rhombohedral ordered Ca$_{0.5}$Ba$_{0.5}$S(11$\bar{2}$0) surface in R$\bar{3}$m, #166, 6.3 Å film | HSE06@PBE | EA 1.84 eV
orthorhombic TaWMo$_{2}$Si$_{8}$ in Pmmm, #47, silicon-site indium (In$_{\mathrm{Si}}$) (next to 4 Mo, 5 Si and 1 Ta), 12.5% In | DFT (PBEsol) | N(E) within ~0.4 eV of E$_{F}$ 0.307 states/eV per atom
WMo in Ama2 | DFT (r2SCAN) | lattice constant a 5.061 Å | b 7.127 Å | unit cell dimension c 7.129 Å | crystallographic density D$_{x}$ 14.45 g/cc | mean nearest-neighbor separation 2.596 Å | average nearest-neighbor distance around Mo (CN = 12) 2.864 Å
rhombohedral SnBiSbSe$_{4}$ in R3m, #160, 2D slab, 2 layers | hybrid DFT (HSE06) | calculated smallest valence-to-conduction band gap at the same k-point 0.628 eV